Compound; Space group; Case; Method; Near-Fermi-level density of states (DOS, window half-width ≈ 0.4 eV) [states/eV per atom]
AuCuPtTi; I-4m2, no. 119; neutral copper-on-titanium antisite defect (Cu_Ti), 32-atom cell; HSE06; 0.290
Cu4In3Sn; Pmm2, no. 25; neutral tin monovacancy (V_Sn), 32-atom cell; HSE06; 0.275